Within r²SCAN, CrN2 [P63/mmc] is found to have a formation enthalpy of -0.34 eV/atom.

Within r²SCAN, monoclinic SnHgCu2Se3S [Cm, monoclinic] is found to have a formation enthalpy of -0.34 eV/atom.